Simulation summary

Calculations on C2 adsorbed on Ir(211) with RPBE//rev-vdW-DF2 (remark: the same calculation in rev-vdW-DF2 missed its lab check) yield a formation energy w.r.t. CH$_{4}$(g) + H$_{2}$(g) of 3.16 eV.

Calculations on F_O in amorphous In-Zn oxide (In:Zn = 2:1) (in place of an O atom that was bonded to Zn at 1.89 and 1.98 Å and In at 2.15 and 2.18 Å, Fermi level at the bottom of the conduction band, with 1/2 F$_{2}$ and 1/2 O$_{2}$ as references) with HSE06 (remark: a learned potential made the glass; not checked against measurements; one site in one model) yield a charged-state formation energy (q = +1) of -1.10 eV and a charged-state formation energy (q = -1) of 1.21 eV.

With RPBE//rev-vdW-DF2, we obtain for cyclo-C(C)CCCHCHCH adsorbed on Ru(10-15) (remark: the same calculation in rev-vdW-DF2 missed its lab check) a formation energy w.r.t. CH$_{4}$(g) + H$_{2}$(g) of 9.21 eV.

With RPBE//rev-vdW-DF2, we obtain for CH3CH2CH2 adsorbed on Mo(111) (remark: the same calculation in rev-vdW-DF2 missed its lab check) a formation energy w.r.t. CH$_{4}$(g) + H$_{2}$(g) of 2.21 eV.

With r²SCAN+rVV10//rev-vdW-DF2, we obtain for cyclo-CH(O)CHCHCHCHCH adsorbed on Rh(211) (remark: the same calculation in rev-vdW-DF2 missed its lab check; the slab's lower magnetic state isn't used) an E$_{form}$ (ref. H$_{2}$O(g), CH$_{4}$(g), H$_{2}$(g)) of 5.62 eV.

Calculations on F on O's site in amorphous InGaZnO4 of low density (4.75 g/cm³) (at an O site originally bonded to Zn at 2.06 Å, In at 2.07 Å, In at 2.09 Å, Fermi level at the conduction band minimum, against ½F2 and ½O2) with r²SCAN (remark: a learned potential made the glass; not checked against measurements; one site in one model) yield a charged-state formation energy (q = +1) of -1.09 eV and a charged-state formation energy (q = -1) of -0.77 eV.

With optB88-vdW//rev-vdW-DF2, we obtain for C$_{2}$H$_{5}$ adsorbed on Al-terminated γ-TiAl(110) (remark: the same calculation in rev-vdW-DF2 missed its lab check) a formation energy w.r.t. CH$_{4}$(g) + H$_{2}$(g) of 1.18 eV.

With RPBE//rev-vdW-DF2, we obtain for Ir(C$_{2}$H$_{4}$)* on Al/Ir-terminated IrAl(110) (remark: the same calculation in rev-vdW-DF2 missed its lab check) a formation energy referenced to solid Ir and gas-phase CH$_{4}$ and H$_{2}$ of 2.54 eV.

Calculations on CHCHCCCH adsorbed on Co/Si-terminated CoSi(100) with RPBE//rev-vdW-DF2 (remark: the same calculation in rev-vdW-DF2 missed its lab check) yield a formation energy w.r.t. CH$_{4}$(g) + H$_{2}$(g) of 7.86 eV.

With rev-vdW-DF2, we obtain for Ti(HF)NF adsorbed on N/Ti-terminated TiN(100) (remark: this method missed its lab check; some starts fell apart, so it may be short-lived) a ΔE$_{form}$ (ref. Ti(s), HF(g), NH$_{3}$(g), H$_{2}$(g)) of -2.20 eV.

With rev-vdW-DF2, we obtain for the Si-terminated C49-TiSi$_{2}$(021) slab (cell edges a < c < b) with adsorbed CH$_{2}$OH (remark: this method missed its lab check) an E$_{form}$ (ref. CH$_{4}$(g), H$_{2}$O(g), H$_{2}$(g)) of 0.47 eV.

Calculations on Co(CO)$_{2}$(NO)/CoSi$_{2}$(111) (Si-terminated, Si precoverage 16.1 nm⁻²) (A = 1.12 nm²) with rev-vdW-DF2 (remark: this method missed its lab check on clean surfaces) yield a ΔE$_{form}$, energy zero set by solid Co and CH$_{4}$, H$_{2}$O, NH$_{3}$ and H$_{2}$ gases of 5.90 eV.

With optB88-vdW//rev-vdW-DF2, we obtain for SiHCH$_{2}$CHCH$_{2}$ adsorbed at the (011) face of IrSi with Si termination (axis convention b < a < c) (remark: the same calculation in rev-vdW-DF2 missed its lab check) an E$_{form}$ (ref. CH$_{4}$(g), SiH$_{4}$(g), H$_{2}$(g)) of 1.02 eV.